First-principles data

Formula; System; Functional; Remark; ⁶⁷Zn quadrupolar coupling constant C_Q [MHz]
low-density a-InGaZnO4 (ρ = 5.24 g/cm³); "Zn atom (bonded to 5 O; 3.95 Å from the defect) at an O vacancy holding two H (charge 0; as two H on metals; the missing O was bonded to 2 In and 2 Zn; nearest metals In at 1.9 Å, In at 2.2 Å, Zn at 2.3 Å, Zn at 2.3 Å and Ga at 3.4 Å)"; HSE06 on r2SCAN geometries; "such values missed their lab check; a learned potential made the glass"; 13.5